Computed values

## a-SiO2 slab with 4.1 surface OH per nm², reaction O-[C3H9Si]* + HfCp2Me2 → O-Hf(C5H5)2Me* + [C3H9Si]Me (HfCp2Me2 = bis(cyclopentadienyl)dimethylhafnium) at a full inhibitor layer of (dimethylamino)trimethylsilane (bound by SiMe3(NMe2) + H* → SiC3H9* + C2H7N; 2.8 per nm²), less one molecule per cell,, A = 1.45 nm², P = 10 Pa
transition-state theory on rev-vdW-DF2//r²SCAN+rVV10 results
remark: not checked against measurements; an unconfirmed saddle; one patch of a glass that a learned potential made; the slab has a lower form; with estimated vibrations
log10 of the rate constant from the adsorbed state in s⁻¹ at 250 °C: -7.5